- BaGaTaO5 [C2/c], cadmium on the gallium site, substituted fraction x = 1/4: DFT-r2SCAN total magnetization of the cell 1 μ_B, largest atomic spin magnetic moment 0.185 μ_B
- CsSiP2O7F [P21], Ga substituting for Si, 1 in 4: HLE16 total magnetization of the cell 1.002 μ_B, largest atomic spin magnetic moment 0.128 μ_B
- Ga4Al2NP5 [P3m1], neutral aluminum-site vacancy (site 2 of 2), 36-site supercell: DFT-PBEsol (remark: doubtful: the moment doesn't fit the electron count, so bands are partly filled on this k-mesh) total magnetization of the cell 0.607 μ_B, largest atomic spin magnetic moment 0.104 μ_B
- strontium orthovanadate [R-3m], aluminum on the vanadium site, x_Al = 12.5%: DFT-r2SCAN total magnetization of the cell 2 μ_B